Calculated properties

ordered In₀.₄Al₀.₆As in I4̄m2, pressurized to 1 GPa by HSE06 => relative volume change -1.410 %
Hf6N2O in P-31m, at 7.5 GPa by r²SCAN => relative volume change -3.620 %